Calculated properties

At the HISS level, In7N2P4As (R3m, #160) ([11-20] axis strained uniaxially by -0.75%) shows a calculated bandgap energy of 0.00 eV.
At the HSE12 level, In4AuCuSc6 (I4/mmm, #139) shows a calculated bandgap energy of 0.00 eV.
At the HISS+SOC level, K2GaInO4 (P2/m) shows a calculated bandgap energy of 5.09 eV.
At the hybrid DFT (HSE06) level, Co2ZrBSi (I4mm, #107) shows a calculated bandgap energy of 0.00 eV.